According to r2SCAN+rVV10, Fm-3m Co(100) on I-42d CuAlSe2(103) (remark: this method failed a lab check: work of separation) has a W_sep of 1.82 J m⁻².
At the r2SCAN+rVV10 level, a CaGa2As2(10-14)/tetragonal PbTiO3(100) junction shows a W_sep of 1.15 J m⁻², a shortest film–substrate distance of 2.11 angstrom and an interfacial dipole of 0.24 eV.
At the r2SCAN+rVV10 with HSE06 band edges level, TaB2(0001) on top of Pb2ZrTiO6(100) [perovskite (110)] (remark: this method failed a lab check: a barrier's change between two metals on one substrate) shows a hole injection barrier of 2.47 eV.
At the r2SCAN+rVV10 with HSE06 band edges level, fcc Co(100) on top of Cs2PtC2(11-20) (remark: this method failed a lab check: a barrier's change between two metals on one substrate) shows an electron injection barrier of 0.67 eV and a hole injection barrier of 0.85 eV.